Simulation summary

[HSE] wurtzite AlN (P63mc), Ca on Al's site next to a vacancy of N, charge -1, spin 1/2, about C1 symmetry, nucleus: Al with 3 N at 1.88 to 1.94 Å, 3.17 Å from the atom with the most spin (remark: the isotropic part lacks core polarization): ²⁷Al principal hyperfine constant Aii (smallest in magnitude) = 104 MHz, principal ²⁷Al hyperfine coupling of second-largest magnitude = 109 MHz, aluminum-27 A-tensor principal value with the largest magnitude = 141 MHz
[HSE] corundum (Al2O3), La–Si complex (La_Al–Si_Al), charge 0, spin 1/2, about C1 symmetry, nucleus: Al with 6 O at 1.71 to 2.05 Å, 3.91 Å from the atom with the most spin (remark: this charge is never the stable one; the isotropic part lacks core polarization): ²⁷Al principal hyperfine constant Aii (smallest in magnitude) = 46.4 MHz, principal ²⁷Al hyperfine coupling of second-largest magnitude = 46.6 MHz, aluminum-27 A-tensor principal value with the largest magnitude = 54.5 MHz